First-principles data

* monoclinic NaNi5O6 (C2/m, No. 12): PBE+U net moment 0.8 μB per atom
* monoclinic FeZnSi2O6 (C2/c, No. 15): PBE+U net moment 0.4 μB per atom
* rhombohedral MnAl2Pb3 (R-3c, No. 167): PBE net moment 0.7 μB per atom
* NiPt (P-3m1): LDA net moment 0.5 μB per atom [lab value: NiPt (disordered, Fm-3m): saturation moment per atom 0.25 μB (disordered, vibrating sample magnetometer)]
* Nb3Co3Ge2Si (P-62m): PBEsol (remark: doubtful) net moment 0.2 μB per atom
* cubic Mo4AlS8 (F-43m, No. 216), pressurized to 4.5 GPa: PBEsol (remark: doubtful: the smearing may have much effect on the result) net moment 0.0 μB per atom
* monoclinic Pd3Ni5 (Pm, No. 6), -2.4% (001) biaxial strain: AM05 net moment 0.5 μB per atom
* monoclinic ZrTi2VO8 (Cm, No. 8): PBEsol net moment 0.1 μB per atom
* CdMn2ZnTe4 (Cm): PBE+U net moment 1.2 μB per atom
* orthorhombic Cu2CoVF7 (Imma, No. 74): r2SCAN net moment 0.1 μB per atom
* CaCu5-type LaNi5 (P6/mmm, No. 191), +3% (11-20) biaxial strain: vdW-DF-C09 (remark: doubtful: the smearing may have much effect on the result) net moment 0.2 μB per atom
* trigonal V2SSe3 (P3m1, No. 156), +2% (0001) biaxial strain: LDA net moment 0.2 μB per atom
* rhombohedral Mn6GaO8 (R-3m, No. 166): PBE+U net moment 1.8 μB per atom
* rhombohedral Fe2Co4InSi (R-3m, No. 166): PBEsol net moment 1.3 μB per atom
* orthorhombic NbTi2VO8 (Cmm2, No. 35): revPBE net moment 0.2 μB per atom
* tetragonal CeB2C2 (P4/mbm, No. 127): PBEsol net moment 0.0 μB per atom
* tetragonal VNbO4 (P-42_1m, No. 113): LAK net moment 0.3 μB per atom
* L10 FeNi (P4/mmm): PBEsol net moment 1.6 μB per atom [lab value: Fe0.5Ni0.5 (alloy, Fm-3m): saturation moment per atom 1.56 μB (single crystal, 300 K, disordered, volume magnetization)]
* monoclinic MgCd2MnS4 (Pm, No. 6), shear strain of +1.8% between the [100] and [001] directions: PBEsol net moment 0.6 μB per atom
* orthorhombic GdNiAl3 (Pnma, No. 62): PBE+U net moment 1.5 μB per atom
* PdNi (C2/m): PBEsol net moment 0.5 μB per atom
* tetragonal Mn3Co3GaGe (P4mm, No. 99), +1% uniaxial deformation along [001]: PBEsol net moment 1.2 μB per atom
* trigonal Rh3Co7 (P3m1, No. 156), +2% (0001) biaxial strain, out-of-plane dimension fixed: LDA net moment 1.2 μB per atom
* trigonal Co3Cu4Pt (P3m1, No. 156): PBEsol net moment 0.6 μB per atom
* rhombohedral Ba3Mn2O8 (R-3m, No. 166): r²SCAN+rVV10 net moment 0.3 μB per atom
* RuCoNi3Al5 (Amm2), +1.5% uniaxial strain along [010]: LDA net moment 0.0 μB per atom
* tetragonal CoF2 (P4_2/mnm, No. 136), +1.6% (001) biaxial strain: HSE03 net moment 1.0 μB per atom
* orthorhombic FeCoPtRh (Pmmm, No. 47), using the FeCoPtNi cell parameters: WC net moment 1.1 μB per atom
* TiVO4 (I-4m2): PBE net moment 0.2 μB per atom
* tetragonal Ca3BiVO7 (I4mm, No. 107): AM05 net moment 0.1 μB per atom
* half-Heusler MnPdSb: PBEsol net moment 1.3 μB per atom [lab value: saturation moment per atom 1.32 μB (C1b)]
* monoclinic VSnSe4 (P2/m, No. 10): PBE+D3(BJ) net moment 0.1 μB per atom